Computed values

At the r2SCAN+rVV10 level, a C atom (in C10H10LaO3; bonded to H, 2 C and La; C-C 1.42 to 1.51 Å, C-La 2.68 Å) of the adsorbed product of the step O-La(C5H5)2* + O3 → O-La(C5H5)(C5H5O3)* (earlier: LaCp3 binds at O-H and loses Cp as CpH) on α-cristobalite SiO2(101) slab with single (Q3) silanols at a coverage of 4.9 nm⁻² (adsorbed at an areal density of 0.61/nm²) (remark: the product may have lower forms) shows a length of the C–H bond of 1.09 Å and a height z (z = 0 at the top heavy atom of the adsorbate-free surface) of 2.6 Å.